First-principles data

Compound, Symmetry, Functional, Shear modulus G [GPa], Modulus of elasticity [GPa]
Mn4PbAs2, R-3m, r2SCAN, 19, 51
BeO6Ta2, "R32, no. 155", r2SCAN, 106, 262
FeMo4S8, P3m1, PBEsol, 36, 86
GeMnTe3, "C2/m, no. 12", r2SCAN, 9, 25